* interfacial N dangling bond backed by three Ga, with F added, in SiO2 on the polar faces of GaN, 1.1 Å into the GaN from interface 2, the N face, (000-1), of GaN against SiO2: TASK (remark: one site in one model; a lower structure may be missing; the passivant doesn't stay bonded at the defect; the defect moves or rebonds away from this site; the same calculation in HSE06 missed its lab check) -1/-2 trap level above the GaN valence band edge 1.74 eV
* adsorbed TiBr4 on Al-terminated Al3Ti(110) carrying 17.1 pre-adsorbed H per nm², 1.4 nm² cell: rev-vdW-DF2 (remark: the search may have missed a lower arrangement of the layer) shortest Br–Al bond length between adsorbate and surface 2.56 Å, length of the longest Ti-Br bond within the adsorbed species 2.59 Å
* Si2N2O/Si(001), O atom (bonded to 2 Si at 1.65 to 1.66 Å with an angle of 131°; 0.7 Å from the defect's centre; 3.3 Å into the amorphous Si2N2O from the interface) at an N vacancy (charge 0; spin moment 1 μB; 2.7 Å into the amorphous Si2N2O from the interface) in a stack: HSE06 ΔSCF (remark: atoms' shifts narrowly missed their lab check; one small model of the interface; the mean of any spin-split line; atoms move off their sites) oxygen 1s binding energy minus its average over the interior of the amorphous Si2N2O lacking the defect 0.03 eV
* α-cristobalite SiO2(101) with 4.9 single silanols per nm², band of the O-H stretch of OH bonded to Si (one mode per cell) at the reacting site before the step O-SiMe3* + SiCl4 → O-SiCl3* + SiMe3Cl (earlier: SiMe3(NMe2) binds at O-H and loses NMe2 as HNMe2), 1.6 nm² cell: PBEsol (remark: not checked against measurements) surface-normal component of the infrared intensity per cell 32 km/mol
* In-Zn-O in the amorphous phase (In:Zn at. ratio 1:5), O atom (bonded to 1 In and 3 Zn at 2.02 to 2.09 Å), defect-free, quenched sample 5: HSE06 on r2SCAN geometries (remark: such values missed their lab check; a learned potential made the glass) nuclear quadrupole coupling constant C_Q of ¹⁷O -3.16 MHz
* AlIr (space group Pm-3m), vacancy-assisted niobium migration, on Al's site, paired with a vacancy of Al: optB86b-vdW on r2SCAN geometries (remark: not checked against measurements; may not be converged with the cell's size) Eb(solute–vacancy), with Eb > 0 for attraction 0.25 eV
* H/Si(110) at a coverage of one H on every top-layer Si atom, etch step (*Si)(*SiH)2SiBr + Br2(g) → (*Si)(*SiH)SiBr2 + *SiHBr (Br2 breaking the Si-Si chain bond), 1.25 nm² cell: HSE06-D3(BJ)//r2SCAN+rVV10 (remark: not checked against measurements; a ligand bridges two atoms, which the equation doesn't show; other bonds change too) reaction energy from separated reactants to product 0.34 eV
* SiH3SiH2SiH2 adsorbed on Si-terminated tetragonal MoSi2(112) precovered with 5.6 I per nm², 1.24 nm² cell: rev-vdW-DF2 (remark: the surface itself rearranges; the layer rearranges into a higher form than its reference, and a lower one may exist; the search may have missed a lower arrangement of the layer) total net Bader charge summed over the adsorbate atoms 0.07 e, change in work function due to adsorption -0.17 eV, maximum harmonic vibrational wavenumber of the adsorbate 2158 cm⁻¹
* In-Ga-Zn oxide (amorphous, 1:1:4 metal atomic ratio), Zn atom (bonded to 4 O; 3.82 Å from the defect) at interstitial H (charge -1; as a hydroxyl; nearest metals Zn at 2.5 Å, Zn at 2.7 Å, Zn at 2.8 Å, Zn at 2.8 Å and Ga at 3.0 Å): HSE06 on r2SCAN geometries (remark: such values missed their lab check; a learned potential made the glass; metals trap two of the electrons, and in HSE06 such forms are almost never as stable as charge +1) C_Q(⁶⁷Zn) 16.7 MHz
* alpha-Al2O3 (space group R-3c), N on O's site next to interstitial Cu, charge +3, spin 3/2, about C1 symmetry, nucleus: Cu with 5 O at 1.91 to 1.98 Å, 1 N at 1.93 Å and 1 Al at 2.28 Å, part of the defect, 1.93 Å from the atom with the most spin: HSE06 (remark: not checked against measurements) ⁶³Cu quadrupole coupling constant CQ 40.0 MHz, electric field gradient asymmetry parameter 0.03
* non-crystalline HfOF2, reaction Hf* + 4 F* + 3 HNMe2(g) → Hf vacancy + HfF(NMe2)3(g) + 3 HF(g) at a top Hf atom (originally bonded to 6 F), 1.39 nm² cell: ωB97M-V//r2SCAN+rVV10 (remark: r2SCAN+rVV10 missed its lab check on which materials etch; one site of one small amorphous model) overall reaction energy per atom removed 6.49 eV
* NaCl-type MgO with 4 Y on Mg sites and 2 vacant Mg sites in 16 formula units, lowest arrangement found, stress-free, space group C2, pseudocubic axes a ≤ b ≤ c: r2SCAN+rVV10 (remark: not checked against measurements; includes local shifts around the defects) mean Mg polar displacement along the a axis 0.000 Å, avg. Mg polar shift ∥ b 0.005 Å, mean Mg polar displacement along the c axis 0.005 Å, P_ion (formal charges) 0.2 μC/cm2